ordered In₀.₅Ga₀.₅P (P3m1) was studied in HSE06 hybrid DFT, where its theoretical lowest direct bandgap equals 1.465 eV. In experiments on In0.5Ga0.5P (alloy, F-43m), the band gap is 1.85 eV (direct). Within SOGGA, LaY₂Co₂B₂O₃ (I4/mmm) is found to have an average DOS within approximately ±0.2 eV of the Fermi level of 0.359 states/eV per atom.